Computed values

| crystal | case | functional | remark | EA (Arrhenius) for volatile product desorption at 250 °C [eV] | log10 A (s⁻¹) for desorption of the gaseous product at 250 °C | log10 of the rate coefficient for desorption of the gaseous product in s⁻¹ at 250 °C |
|---|---|---|---|---|---|---|
| bare Cu(111) | reaction C12H28NSi* + H2 → SiMe2(nOct)(NMe2) + H* at a full inhibitor layer of (dimethylamino)dimethyl(octyl)silane (bound by SiMe2(nOct)(NMe2) → SiC12H28N* + ½ H2; 1.3 per nm²), 1.48 nm² cell, gas at 10 Pa | transition-state theory on r2SCAN+rVV10 | this method missed its lab check on layers' densities and losses | 1.55 | 20.2 | 5.3 |